Simulation summary

a free-standing (101) film of 8 cation layers cut from polar orthorhombic (Pca21) ZrO2, polar axis c, 1×2 cell, with 1 × (OH⁻ added on the positive face and H⁺ added on the negative face) per 74 Å² cell
functional: one-shot HSE06 on r2SCAN+rVV10 orbitals and geometries
remark: not checked against measurements; sensitive to the arrangement of H
ionisation potential shift relative to the clean slab (measured from the bulk valence band maximum, averaged over the two faces): -0.28 eV

m-Hf₀.₅Zr₀.₅O₂ (001) slab in vacuum (P21/c, 8 cation layers), hafnium and zirconium occupying alternate planes, 2 H₂O added to each face of the 27 Å² cell
functional: one-shot HSE06 on r2SCAN+rVV10 orbitals and geometries
remark: not checked against measurements; sensitive to the arrangement of H
ionisation potential shift relative to the clean slab (measured from the bulk valence band maximum, averaged over the two faces): -1.34 eV

m-HfO₂ (010) slab in vacuum (P21/c, 6 cation layers), double-sided HF adsorption, 1 per side per 26 Å² cell
functional: one-shot HSE06 on r2SCAN+rVV10 orbitals and geometries
remark: not checked against measurements; sensitive to the arrangement of H
ionisation potential shift relative to the clean slab (measured from the bulk valence band maximum, averaged over the two faces): -0.39 eV